| Compound | Symmetry | System | Functional | Near-Fermi-level density of states (DOS, window half-width ≈ 0.4 eV) [states/eV per atom] |
|---|---|---|---|---|
| Cu<sub>4</sub>Ge<sub>2</sub>Se<sub>3</sub>S<sub>3</sub> | Pmm2 | (1+1) SL | DFT-LDA | 0.179 |